| crystal | symmetry | method | ΔHf [eV/atom] |
|---|---|---|---|
| AuNaF₄ | P4/mcc | r²SCAN | -1.85 |